DFT results

compound & space group & theory & remark & energy of mixing from NaFeO2 and LiFeO2 in the R-3m structure [meV/atom] \\
\hline
NaLi2Fe3O6 & C2/m & DFT-PBEsol & doubtful: the cell and its end members may not have kept one structure & 24.03 \\